{"compound": "gallium mononitride", "system": "nearest-neighbor In_Ga–Zn_Ga pair, charge 0, spin 1/2, about Cs symmetry, nucleus: Ga with 4 N at 1.91 to 1.95 Å, 3.8 Å from the atom with the most spin, mean of 2 alike", "method": "HSE06", "remark": "the isotropic part lacks core polarization", "principal value of A(⁶⁹Ga) closest to zero [MHz]": -28.6, "⁶⁹Ga A-tensor eigenvalue of intermediate magnitude [MHz]": -29.1, "⁶⁹Ga A-tensor eigenvalue of largest magnitude [MHz]": -30.5}
{"compound": "monoclinic gallium sesquioxide", "system": "nearest-neighbor Mg_Ga–N_O pair, charge +3, spin 1/2, on the O site with 3 Ga at a mean 1.91 Å and the Ga site with 6 O at a mean 2.00 Å, about C1 symmetry, nucleus: Ga with 4 O at 1.79 to 2.03 Å, 2.76 Å from the atom with the most spin", "method": "HSE06", "remark": "the isotropic part lacks core polarization", "principal value of A(⁶⁹Ga) closest to zero [MHz]": 36.8, "⁶⁹Ga A-tensor eigenvalue of intermediate magnitude [MHz]": 37.3, "⁶⁹Ga A-tensor eigenvalue of largest magnitude [MHz]": 53.7}